DFT results

1. NbMo (Cmmm), (010) surface, 13.8 Å film: AM05 D(E) averaged from about 0.2 eV below to about 0.2 eV above E_F 0.794 states/eV per atom